Simulation summary

## Ag4AuSnBiSb (I2_12_12_1)
PBEsol results
average DOS within approximately ±0.4 eV of the Fermi level: 0.347 states/eV per atom

## Zr2PdZn2 (P4/mbm)
r2SCAN results
average DOS within approximately ±0.2 eV of the Fermi level: 0.690 states/eV per atom